Calculated properties

monoclinic MoReS$_3$Se (No. 6) by rVV10 => bulk modulus B 50 GPa
trigonal Cs$_4$TlIn$_3$I$_8$ (No. 164) by PBE => bulk modulus B 12 GPa
zinc-blende GaAs (F-43m) by GFN1-xTB (tight binding) => bulk modulus B 57 GPa; vs experiment: bulk modulus 74.7 GPa
trigonal Hf$_5$TiN$_6$ (No. 164) by r2SCAN => bulk modulus B 278 GPa